TiNi2Cu (No. 123) was studied in PBEsol, where its N(E) within ~0.4 eV of EF equals 0.526 states/eV per atom.
Within PET-MAD-S 1.6 (machine-learned potential), P_{C} (next to 1 Cr and 5 Mo) in Mo5CrC6 (No. 44) (substitution level 1/12) is found to have a ΔE_sub of 0.5 eV.
Be2HgZnSe4 (010) (No. 8) (5.8 Å thin film) was studied in HSE06, where its calculated bandgap equals 2.7 eV.
Within r²SCAN, Au_{Pt} (next to 8 Pt and 4 Sc) in ScPt5Pd2 (No. 12) (substitution level 1/20) is found to have a ΔE_sub of 0.6 eV.
Within r²SCAN, B_{Al} in Zr5AlSn3 (No. 193) (substitution level 1/4) is found to have an a of 8.657 Å, a lattice parameter c of 5.899 Å, a mean dopant-site bond length (CN = 8) of 2.643 Å and a volumetric strain based on volume per atom of -1.163 %.
Within r²SCAN, SrMgSn (100) (No. 62) (12.1 Å thin film) is found to have a work function of 4.2 eV.
Experiment gives SnS2 (berndtite, P-3m1) a band gap of 2.1 eV. stannic sulfide (SnS2) (No. 122) was studied in HSE06, where its calculated widest band gap in the vicinity of the Fermi level equals 3.016 eV and its calculated highest occupied to lowest unoccupied eigenvalue gap equals 3.016 eV.
Within v2-sregTM, Pt_{Pd} (site 4 of 4) in Y2ZrPd9 (No. 123) (substitution level 1/18) is found to have a N(E) within ~0.4 eV of EF of 0.421 states/eV per atom.
Within PBEsol, Sc2Pd2Sn (No. 127) is found to have a N(E) within ~0.4 eV of EF of 0.570 states/eV per atom.
Within PBEsol, Mn3Ga2Al (No. 65) is found to have a frequency of the lowest Γ-point optical mode (negative values denote imaginary frequencies) of 161.8 1/cm.
The (11-20) surface of HfZrNb2N4 (P3m1) (7.6 Å film) was studied in HSEsol (remark: doubtful: it includes the strain energy of another functional's geometry), where its γ_surf equals 2.8 J/m^2.
Ni_{Cu} in ZrCuGe2 (No. 129) (substitution level 1/8) was studied in r²SCAN, where its ΔE_sub equals -0.2 eV.
Within r²SCAN, O_{i}[0] in La2Au3AgSi4 (No. 115) (vs. pure elements, 30 atoms/cell) is found to have an E_form of -2.5 eV.
luberoite (Pt5Se4) was studied in r²SCAN, where its mean separation ⟨d⟩ between selenium and its 4 closest neighbors equals 2.501 Å.
P_{Se} (site 5 of 6) in Sn2SSe3 (No. 1) (substitution level 1/12) was studied in r2SCAN+D3(BJ), where its calculated widest band gap in the vicinity of the Fermi level equals 0.604 eV and its calculated highest occupied to lowest unoccupied eigenvalue gap equals 0.000 eV.
zinc thioindate (ZnIn2S4) (No. 111) was studied in PBEsol, where its conduction-band effective mass equals 0.18 m_e.
H_{i}[0] in Rb3AuI2 (No. 139) (supercell size: 30 atoms) was studied in r²SCAN, where its largest host-atom relaxation distance equals 0.101 Å.
Within PET-OMat-S (machine-learned potential), Zr6RuTe2 (No. 189) is found to have a bulk elastic modulus of 103 GPa.
Within r²SCAN, a neutral N-on-C antisite in a sheet of CoC4N2H4Cl2 (26-atom cell, from the pure elements) (remark: doubtful) is found to have an E_form of 1.0 eV.
Within EAM (force field), Ta7Mo (I4/mmm) is found to have a bulk elastic modulus of 198 GPa.
Within PBEsol, Au_{Mo} in molybdenum monophosphide (MoP) (No. 156) (substitution level 1/18) is found to have a N(E) within ~0.4 eV of EF of 0.377 states/eV per atom.
KLi2AcBi2 (11-20) (No. 164) (4.9 Å thin film) was studied in r²SCAN, where its calculated direct gap Eg,dir equals 1.110 eV.
Within LDA, NbSnS2Se2 (P-1) is found to have a N(E) within ~0.4 eV of EF of 0.390 states/eV per atom.
SrCa4Mg (101) (No. 123) (11.6 Å thin film) was studied in r2SCAN+SOC (remark: doubtful: it includes the strain energy of another functional's geometry), where its γ_surf equals 0.6 J/m^2.